Calculated properties

Formula  Case  Theory  Remark  IR intensity per cell with the field normal to the surface [km/mol]
hydroxylated α-cristobalite SiO2(101) (single silanols, 4.9 OH/nm²)  band of the Si-O stretch of OH bonded to Si (mixed with the bend of OH bonded to Si; motion of the slab's own bonds; the lower in wavenumber of 2 such; 7 modes per cell), 1.6 nm² cell  rev-vdW-DF2  not checked against measurements  7.3